r2SCAN+rVV10 with PBEsol's Born charges and ε∞ predicts that perovskite-phase SrZrO3 with 1 gallium and 1 tantalum co-substituted for zirconium in every 8 formula units (lowest-energy arrangement found, stress-free, space group P-1, pseudocubic axes with a ≤ b ≤ c, single domain at 0 K, clamped strain) (remark: this method missed its lab check) has an average static permittivity ⟨εs⟩ of 39.2, an εs along a of 37.1, a static εr along b of 34.7 and a c-axis static dielectric constant of 45.9.
DD-PBE0 on r2SCAN+rVV10 geometries gives Ba4Hf3O10 (Ruddlesden-Popper) ((001) layer biaxially strained by +2%, I4/mmm space group) (remark: not checked against measurements; functionals give different space groups) a computed energy gap of 5.45 eV.
rev-vdW-DF2//r2SCAN+rVV10 predicts that the reaction Ti(CH3COO)2* + CH3COOH(g) → Ti(CH3COO)3* + H* (on O) at a top Ti atom (originally bonded to 5 O) on bare anatase TiO2(101) (cell area 1.55 nm²) (remark: not checked against measurements; a state may be metastable) has a ΔE of ligand uptake of -0.89 eV.
RPBE predicts that a 2-atom Al cluster on bare CoSi2(111), ending in a Si-Co-Si trilayer (lowest form found, unreacted with the surface) (remark: the same calculation in r2SCAN+rVV10 missed its lab check) has a −E_form per atom of the adsorbed cluster, relative to isolated adatoms (positive = stable) of -0.58 eV, an E_detach (one atom to an isolated adatom) of -1.16 eV, a formation energy per atom with respect to bulk metal of -0.07 eV and a cohesive energy per atom of the adsorbed cluster, including its bonding to the surface, vs. free atoms (positive = bound) of 3.23 eV.
r2SCAN+rVV10 gives the ligand transfer F* + SiCl4 → Cl* + SiFCl3, which hands Cl to a top Ga atom (originally bonded to 3 N and 3 F) on GaN(0001) with 75 % F coverage relative to top-layer Ga (cell area 1.40 nm²) (remark: this method missed its lab check on barriers; a higher saddle may lie on the way; a lower path may exist; other bonds change too; the polar slab has an unscreened field) an E(TS) − E(adsorbed state) of 0.14 eV, an energy of the TS referenced to the separated reactants of -0.84 eV, a reverse activation energy from the adsorbed products of 0.97 eV and an overall activation energy with desorption included, taken as the largest climb from any state to a later one of 0.98 eV.
PBEsol on HSE06 geometries predicts that a pair made of Be substituting for Al and Ge substituting for Al (Be_{Al}–Ge_{Al}) in wurtzite AlN [No. 186] (charge -1, spin 1/2, about Cs symmetry, nucleus: Ge with 4 N at 1.95 to 2.00 Å, part of the defect and with the most spin) (remark: this charge is never the stable one) has a site spin magnetisation (Voronoi-cell integration) of 0.224 electrons.
r2SCAN meta-GGA predicts that an O atom (bonded to 3 In and 1 Zn; 2.69 Å from the defect) at interstitial H (charge +1; as a hydroxyl; nearest metals Ga at 2.3 Å, In at 2.5 Å, Zn at 2.5 Å, In at 2.8 Å and In at 3.4 Å) in amorphous InGaZnO4 (remark: such values missed their lab check; a learned potential made the glass; includes a lasting rearrangement of the glass) has a NQCC C_Q for ¹⁷O of 2.89 MHz and an electric field gradient asymmetry parameter of 0.59.
HSE06 hybrid DFT predicts that a pair made of Ga substituting for Al and Y substituting for Al (Ga_{Al}–Y_{Al}) in alpha-Al2O3 (charge +1, spin 1/2, about C1 symmetry, nucleus: O with 3 Al at 1.87 to 2.00 Å, with the most spin) has an isotropic hyperfine interaction with the oxygen-17 nucleus of -45.7 MHz, a uniaxial hyperfine constant b of the oxygen-17 nucleus (A∥ = a + 2b) of -109 MHz, a ¹⁷O quadrupole coupling constant of -11.5 MHz, an asymmetry parameter η of 0.24, a site spin magnetisation (Voronoi-cell integration) of 0.682 electrons and a site-projected net spin of s character (PAW sphere) of 0.011 electrons.
LAK on r2SCAN geometries predicts that an O atom (bonded to 2 In and 2 Ga; 3.75 Å from the defect) at an O vacancy holding two H (charge +2; as one H on metal and a hydroxyl; the missing O was bonded to 1 In and 2 Ga; nearest metals Ga at 1.8 Å, Ga at 2.0 Å, In at 2.6 Å, In at 3.3 Å and In at 3.3 Å) in non-crystalline In-Ga oxide of metal composition In:Ga = 2:1 (remark: such values missed their lab check; a learned potential made the glass; includes a lasting rearrangement of the glass) has a NQCC C_Q for ¹⁷O of -2.78 MHz.
PBE0-D3(BJ)//ωB97X-D3(BJ) gives the gas-phase dissociative ionization e⁻ + Sb(SMe)3 → Sb(SMe)2 + SMe⁺ (rearranged) + 2 e⁻ (remark: not checked against measurements) a thermochemical threshold at 0 K of 10.44 eV.
rev-vdW-DF2//r2SCAN+rVV10 predicts that the ligand transfer F* + SiCl4 → Cl* + SiFCl3, which hands Cl to a top Sc atom (originally bonded to 5 F) on ScF3(100) surface at its five-coordinated site (cell area 1.62 nm²) (remark: r2SCAN+rVV10 missed its lab check on barriers; a more strongly bound state lies off this path) has an overall activation energy with desorption included, taken as the largest climb from any state to a later one of 0.35 eV.
harmonic transition-state theory on RPBE//rev-vdW-DF2 gives HCOOH* dissociation to HCOO* + H* on CO/Ir(211) with 9.1 CO species/nm² (A = 1.09 nm²) (remark: any barrier to entering the layer is left out) a log10(reaction probability per collision from the gas) at 300 °C, site blocking by the layer ignored of -14.2.
DD-PBE0 on HSE06 geometries gives Al on Mg's site next to a vacancy of Mg in MgO [Fm-3m] (charge 0, spin 1/2, about Cs symmetry, nucleus: O with 6 Mg at 2.08 to 2.16 Å, 2.92 Å from the atom with the most spin, mean of 2 alike) (remark: HSE06, which gave the structure, may spread the hole too far; its structure isn't quite that of the measured centre) an isotropic hyperfine interaction with the oxygen-17 nucleus of -2.77 MHz, a uniaxial hyperfine constant b of the oxygen-17 nucleus (A∥ = a + 2b) of -4.44 MHz, a ¹⁷O quadrupole coupling constant of -0.65 MHz and a site spin magnetisation (Voronoi-cell integration) of 0.023 electrons.
PBEsol on r2SCAN geometries gives Rh dissolved interstitially in a-SiCN:H with 21% H (lowest-energy site per supercell, averaged over supercells) (remark: not checked against measurements; the glass is a bond-switching model; the guest binds to a flaw of the glass in some cells) a trap level Et − Ev (3+/1+) of 0.13 eV and a trap level Et − Ev (1+/1-) of 0.73 eV.
TASK predicts that near-interface O vacancy in SiO2/Si(111) (a-SiO2 side, 1.9 Å from interface 1, site with 2 Si nearest neighbors) (remark: one site in one model; shallow levels aren't counted) has a charge state stable for all Fermi levels in the Si band gap of 0.00 e.
transition-state theory with Eckart tunneling on CCSD(T)//ωB97X-D3(BJ) gives the gas-phase conversion of WOF4 to WOBrF3 via protonolysis by HBr with release of HF (remark: the same calculation in ωB97M-V missed its lab check on rates; its basis overbinds saddles with such heavy atoms, so the barrier is probably too low) a log10 of the bimolecular rate constant in cm³/(molecule·s) at 100 °C (high-pressure limit) of -19.8, a log10 of the bimolecular rate constant in cm³/(molecule·s) at 200 °C (high-pressure limit) of -18.4, a log10 of the bimolecular rate constant in cm³/(molecule·s) at 300 °C (high-pressure limit) of -17.5 and a log10 of the bimolecular rate constant in cm³/(molecule·s) at 400 °C (high-pressure limit) of -16.8.